At the DFT-PBEsol level, the (001) surface of Y2AgSe (Cmcm) (6.2 Å film) shows an electron work function of 3.11 eV. At the DFT-r2SCAN level, a (001)-oriented surface of Ti3Ni (Cmcm) (4.1 Å thick) shows an electron work function of 3.89 eV. At the DFT-PBEsol level, a (001)-oriented surface of RhAs2 (rhodium diarsenide) (P2_1/c) (5.6 Å thick) shows an electron work function of 4.77 eV. According to DFT (LDA), the (110) surface of Ge3Se4 (C2/m) (7.1 Å film) has an electron work function of 5.08 eV. According to r²SCAN+D3(BJ)-ATM, Br substituting for S (next to 2 Te and 1 Zr) in a sheet of ZrTeS4 (1 in 48) (remark: doubtful: the cells may differ in a second way, such as a distortion that only some of them made, so their differences needn't come from the stated change) has an electron work function of 4.75 eV. According to r²SCAN+SOC, a (110)-oriented surface of Sc3Te2S2 (C2/m) (10.7 Å thick) has an electron work function of 4.27 eV. At the AM05 level, a (11-20)-oriented surface of Hf4ZnAlN2 (P-6m2) (6.4 Å thick) shows an electron work function of 2.64 eV. At the DFT-r2SCAN level, a (0001) thin film of Ta2Nb5 (t_film ≈ 13 Å, surface ∥ parent {111}_cubic, outermost Ta → Ti) shows an electron work function of 3.52 eV. At the DFT-r2SCAN level, a (0001) film of CoNi3Cu2 (about 12 Å thick, with Ru for the outermost Ni) shows an electron work function of 5.53 eV. At the DFT-PBEsol level, a (100)-oriented surface of CoAg3Cu2 (C2/m) (4.1 Å thick) shows an electron work function of 4.51 eV. According to optB88-vdW, a (11-20)-oriented surface of CoPtNiSi3 (R3m) (3.7 Å thick) (remark: doubtful: the cells may differ in a second way, such as a distortion that only some of them made, so their differences needn't come from the stated change) has an electron work function of 4.76 eV. At the DFT-HSE06 level, the (010) surface of CoCu2Al (C2/m) (4.0 Å film) shows an electron work function of 4.29 eV. According to rMS-RPBEl, a (100)-oriented surface of TaPd3 (Pmmn) (11.3 Å thick) has an electron work function of 4.65 eV. According to rMS-RPBEl, a (110)-oriented surface of VCr2Mn (F-43m) (6.0 Å thick) (remark: doubtful: the run may have ended in a false, metastable or unconverged electronic or spin state) has an electron work function of 4.49 eV. At the HISS level, a two-dimensional structure of TaTe2 (tantalum ditelluride) shows an electron work function of 5.14 eV. At the DFT-HSE06 level, a (100) thin film of La2IrGe (~11 Å thick, indexed on the ordered crystal's axes, outermost La replaced by Sc) shows an electron work function of 3.33 eV. At the r²SCAN+SOC level, a (010)-oriented surface of ordered Hf0.5Zr1.5N (Amm2) (11.4 Å thick) shows an electron work function of 3.32 eV. According to DFT-PBEsol, a (110)-oriented surface of ordered Mg0.5Zn0.5La (Fm-3m) (13.4 Å thick) has an electron work function of 3.30 eV. According to HISS, a (110) thin film of MgZrZn2 (approx. thickness 9 Å, Li instead of the outermost Mg) has an electron work function of 3.82 eV. At the vdW-DF3-opt1 level, a (001)-oriented surface of CaInF6 (Fm-3m) (4.3 Å thick) shows an electron work function of 9.38 eV. According to DFT-PBEsol, a (110)-oriented surface of V2RhPt3 (Pmm2) (6.6 Å thick) has an electron work function of 5.21 eV. At the DFT-HSE06 level, a (001) thin film of HfZr2Rh3 (~15 Å thick, indexed on the ordered crystal's axes, outermost Rh replaced by Ir) (remark: doubtful) shows an electron work function of 3.98 eV. At the HSE12s level, a (10-10)-oriented surface of Cu5Si (pentacopper silicide) (P-62m) (3.8 Å thick) shows an electron work function of 3.86 eV. At the DFT-HSE06 level, a (001)-oriented surface of MgPd2 (Pnma) (12.2 Å thick) shows an electron work function of 4.07 eV.